Computed values

Measurements on undoped ZnCu2SiS4 (orthorhombic, wurtzite-derived, Pmn21) find a band gap of 2.94 eV. BLYP predicts that an I atom occupying a S lattice site (IS) (site 2 of 3) in ZnCu<sub>2</sub>SiS<sub>4</sub> (Pmn2<sub>1</sub>) (on 1 of 16 sublattice sites) has a calculated width of the largest electronic gap close to E<sub>F</sub> of 1.074 eV and a calculated ε(lowest unoccupied) − ε(highest occupied) of 0.123 eV.
When undoped Zn2SiO4 (willemite, R-3) is measured, the band gap is 5.4 eV. DFT-HSE06 gives a Te atom occupying a Zn lattice site (TeZn) in Zn<sub>2</sub>SiO<sub>4</sub> phase II (on 1 of 8 sublattice sites) (remark: doubtful) a calculated width of the largest electronic gap close to E<sub>F</sub> of 2.614 eV.
DFT-HSE06 gives Zn<sub>3</sub>Cd<sub>5</sub>Se<sub>6</sub>Te<sub>2</sub> (R3m) a calculated width of the largest electronic gap close to E<sub>F</sub> of 0.626 eV and a calculated ε(lowest unoccupied) − ε(highest occupied) of 0.626 eV.
In the lab, undoped YCuO2 (phase not stated) shows an optical gap of 3.5 eV. HSE03 predicts that Ta substituting for Y in 2H-YCuO2 (P63/mmc) (25% Ta) has a calculated width of the largest electronic gap close to E<sub>F</sub> of 0.673 eV, a calculated ε(lowest unoccupied) − ε(highest occupied) of 0.547 eV, a total magnetization of the cell of 0.000 μ_B and a largest local spin magnetic moment μ<sub>spin</sub> of 0.001 μ_B.
DFT-HSE06 gives a neutral Al interstitial in In3Ga3AlSb7 (P1) (28-atom cell) a calculated width of the largest electronic gap close to E<sub>F</sub> of 0.335 eV and a calculated ε(lowest unoccupied) − ε(highest occupied) of 0.000 eV.
DFT-HSE06 gives Pb<sub>3</sub>SSe<sub>2</sub> (P2<sub>1</sub>/m) a calculated width of the largest electronic gap close to E<sub>F</sub> of 0.842 eV and a calculated ε(lowest unoccupied) − ε(highest occupied) of 0.842 eV.
LC-ωPBE predicts that Li<sub>3</sub>As (P6<sub>3</sub>/mmc) has a calculated width of the largest electronic gap close to E<sub>F</sub> of 5.181 eV and a calculated ε(lowest unoccupied) − ε(highest occupied) of 5.181 eV.
DFT-r2SCAN gives ZnHgCd<sub>2</sub>Se<sub>4</sub> (Amm2) a calculated width of the largest electronic gap close to E<sub>F</sub> of 0.582 eV and a calculated ε(lowest unoccupied) − ε(highest occupied) of 0.582 eV.
DD-RSH-CAM gives a neutral vacancy on the H sublattice (VH) in SrLi<sub>2</sub>AsH (Cmcm) (40-atom host supercell) a calculated width of the largest electronic gap close to E<sub>F</sub> of 1.432 eV, a calculated ε(lowest unoccupied) − ε(highest occupied) of 1.432 eV, a total magnetization of the cell of 1 μ_B and a largest local spin magnetic moment μ<sub>spin</sub> of 0.058 μ_B.
rMS-RPBEl predicts that an As atom occupying a Te lattice site (AsTe) (site 2 of 4) in Ge<sub>7</sub>SSe<sub>2</sub>Te<sub>4</sub> (Cm) (on 1 of 12 sublattice sites) has a calculated width of the largest electronic gap close to E<sub>F</sub> of 0.298 eV and a calculated ε(lowest unoccupied) − ε(highest occupied) of 0.000 eV.
r2SCAN+D4 predicts that Rb substituting for K (next to 4 Bi, 1 K and 6 Na) in K3Na3Bi2 (P3m1) (1 in 12) has a calculated width of the largest electronic gap close to E<sub>F</sub> of 0.354 eV and a calculated ε(lowest unoccupied) − ε(highest occupied) of 0.354 eV.
HSEsol predicts that a Nb atom occupying a Si lattice site (NbSi) in wurtz-stannite HgCu<sub>2</sub>SiSe<sub>4</sub> (on 1 of 4 sublattice sites) (remark: doubtful) has a calculated width of the largest electronic gap close to E<sub>F</sub> of 0.651 eV.
DFT (LDA) predicts that a neutral Al-on-Sc antisite (site 1 of 2) in Sc2GaAlN4 (Pm) (32-atom cell) has a calculated width of the largest electronic gap close to E<sub>F</sub> of 2.615 eV and a calculated ε(lowest unoccupied) − ε(highest occupied) of 2.615 eV.
DFT-HSE06 predicts that a Se atom occupying a S lattice site (SeS) in Na<sub>2</sub>HSI (P-1) (on 1 of 6 sublattice sites) has a calculated width of the largest electronic gap close to E<sub>F</sub> of 4.356 eV and a calculated ε(lowest unoccupied) − ε(highest occupied) of 4.356 eV.
DD-RSH-CAM predicts that neutral antisite Co on the Nb sublattice (CoNb) in CoNbTe<sub>2</sub> (P3m1) (36-atom host supercell) (remark: doubtful: the run may have ended in a false, metastable or unconverged electronic or spin state) has a calculated width of the largest electronic gap close to E<sub>F</sub> of 0.228 eV, a total magnetization of the cell of 4 μ_B and a largest local spin magnetic moment μ<sub>spin</sub> of 2.105 μ_B.
DFT-HSE06 gives an As atom occupying a Zn lattice site (AsZn) in orthorhombic perovskite ZnGeO<sub>3</sub> (on 1 of 8 sublattice sites) a calculated width of the largest electronic gap close to E<sub>F</sub> of 2.472 eV and a calculated ε(lowest unoccupied) − ε(highest occupied) of 0.000 eV.